Calculated properties

amorphous SiO2 surface with an OH density of 4.1 nm⁻², iodoethane adsorbed, 1.45 nm² cell; optB88-vdW//r²SCAN+rVV10 (remark: not checked against measurements; one patch of a glass that a learned potential made; the slab has a lower form); molecular adsorption energy (negative if bound): -0.93 eV
amorphous Si3N4 with 4.3 NH2 and 4.3 NH per 100 Å² of surface, (cyclopentadienyl)tris(dimethylamido)hafnium adsorbed on a full inhibitor layer of methanesulfonic acid (bound by MeSO3H + NH2* → CH3SO3* + NH3; 3.4 per nm²), less one molecule per cell,, 1.16 nm² cell; r²SCAN+rVV10 (remark: not checked against measurements; one patch of a glass that a learned potential made; the slab has a lower form); molecular adsorption energy (negative if bound): -0.96 eV